DFT results

Zr2NbPd (P4/mmm), (110) surface, 9.5 Å film by v2-sregTM → density of states within about 0.2 eV of the Fermi level 1.228 states/eV per atom
intermetallic Fe₅Sn₇ (No. 107), In_Sn (site 1 of 3), 1 in 21 by DFT-r2SCAN → lattice constant a 8.487 Å, lattice constant c 6.573 Å, mean distance from the doped site to its 5 nearest neighbours 2.798 Å, change in volume per atom 0.116 %
CdZn₂S₂Se (No. 8) by DFT-r2SCAN → calculated widest gap near the Fermi level 1.751 eV, calculated gap between filled and empty levels 1.751 eV
intermetallic Pd₇Ni₅, (100)-oriented film, about 11 Å thick, with Co for the outermost Ni by DFT-PBEsol → mean distance to the nearest neighbour 2.524 Å, height between the outermost atoms 9.293 Å, distance from a replaced site to the nearest atom of the rest of the film 2.402 Å
intermetallic Nb₈Fe(010) slab (No. 69), 9.7 Å film by HISS → density of states within about 0.2 eV of the Fermi level 0.733 states/eV per atom
vacancy-ordered double perovskite Rb2ZrCl6 (Fm-3m), neutral Rb vacancy, 36-atom cell by r2SCAN+D3(BJ) → largest spin moment on one atom 0.041 μB
intermetallic YScAgIn (No. 216), neutral In_Ag, 32-atom cell by DFT-r2SCAN → density of states within about 0.4 eV of the Fermi level 0.730 states/eV per atom
intermetallic Ti₇Al (No. 225), neutral V_Ti (next to 2 Al and 10 Ti), 32-atom cell by AM05 → density of states within about 0.4 eV of the Fermi level 1.514 states/eV per atom
LaZnSn (P63/mmc), Ba substituting for La (site 1 of 2), 1 in 12 by r2SCAN+SOC → density of states within about 0.4 eV of the Fermi level 0.190 states/eV per atom
CsK₂Br₃ (cesium potassium bromide) (No. 71), (010) slab, 3.4 Å film by PBEsol+D3(BJ) → ionization energy 5.71 eV
MoCoNi2 (I4/mmm), (100) surface, 3.5 Å film by EAM (force field) → surface energy 1.94 J/m2
MgZnSSe(112̄0) slab (No. 160), 6.0 Å film by HSE06@PBE → calculated band gap 3.52 eV
L12 titanium trialuminide(111) slab, 4.6 Å film by DFT-r2SCAN → mean distance to the nearest neighbour 2.721 Å, distance between the film's outermost nuclei 2.614 Å, shortest distance between two atoms 2.708 Å
intermetallic VPt₅Ni₆ (No. 71) by DFT-r2SCAN → lowest optical phonon at the zone centre (negative if imaginary) 90.20 cm⁻¹
Pt5NiCu6 (Immm) by PET-OMat-S (machine-learned potential) → formation energy -0.10 eV/atom
intermetallic Ir₄Zn₅(110) slab (No. 139), 5.6 Å film by DFT-HSE06 → density of states within about 0.2 eV of the Fermi level 0.532 states/eV per atom
intermetallic La₃Ag₃In (No. 2) by r2SCAN+SOC → density of states within about 0.4 eV of the Fermi level 0.992 states/eV per atom
Ga8PAs7 (Cm), Zn substituting for Ga (site 2 of 8), 1 in 16 by r2SCAN+rVV10 → calculated widest gap near the Fermi level 0.989 eV, calculated gap between filled and empty levels 0.000 eV
GaBNP (P3m1), (11-20) surface, 7.9 Å film by DFT-HSE06 → surface energy 1.08 J/m2
carbon (No. 166), Si_C (site 1 of 2), 1 in 64 by MACE-MPA-0 (machine-learned potential) (remark: doubtful: it includes the strain energy of another functional's geometry) → substitution energy 3.58 eV
Sc₃AsS₂(101̄0) slab (No. 164), 9.6 Å film by v2-sregTM → work function 3.71 eV
CaZnSbH(112̄0) slab (No. 166), 10.8 Å film by DFT-HSE06 → electron affinity 3.03 eV
Cu4In4TeSe3S4 (P1) by B3LYP+SOC (remark: doubtful: the k-mesh, or the interpolation on it, may be too coarse) → energy of mixing from CuInSeS and CuInTeS in the P1 structure 7.524 meV/atom
intermetallic SrNiIn₄(110) slab (No. 63), 4.3 Å film by SOGGA (remark: doubtful) → density of states within about 0.2 eV of the Fermi level 0.743 states/eV per atom